Q: What does HSE06+D3(BJ)-ATM give for In2GaAlS6 in R3, rhombohedral (R3-type order, 100% pairs of dissimilar atoms) (remark: doubtful: it includes the strain energy of another functional's geometry)?
A: The energy measured from that of the R3 ordering with an unlike-pair fraction of 75% is -0.906 meV atom⁻¹.